DFT results

With DFT-PBEsol, we obtain for MnCu4ZnAlGa (P4/mmm) (on the lattice of MnCu4ZnInGa) a net moment of 0.43 μB per atom.